Calculated properties

Task: estimate the r2SCAN result for near-interfacial Ga_i defect in an a-HfO$_2$/a-InGaZn$_4$O$_7$ stack (0.1 Å into the amorphous HfO2 from interface 2, bonded to 5 O at charge +3, bonded to 5 O at charge +1) (remark: one site in one model; shallow levels aren't counted).
Answer: lowest-formation-energy charge state across the whole amorphous InGaZn$_4$O$_7$ band gap 3 e